GGA-PBEsol run on tetragonal TiRhAl2 [#123] finished: E_f = -0.72 eV/atom
vdW-DF2 run on tetragonal ZrMo2N [#129] finished: E_f = -0.93 eV/atom
r²SCAN run on trigonal RbScS2O8 [#164] finished: E_f = -2.22 eV/atom
r2SCAN+D3(BJ)-ATM run on monoclinic Cd5MgS4TeSe [#6] (remark: doubtful: it includes the strain energy of another functional's geometry) finished: E_f = -0.88 eV/atom
HSE run on tetragonal Zn4BiTeSBr [#119] finished: E_f = -0.28 eV/atom
r²SCAN run on hexagonal Zr3AuGa5 [#189] finished: E_f = -0.53 eV/atom
LDA run on tetragonal PtNiCuAl3 [#99] finished: E_f = -0.66 eV/atom
r²SCAN run on tetragonal TaPd [#129] finished: E_f = -0.37 eV/atom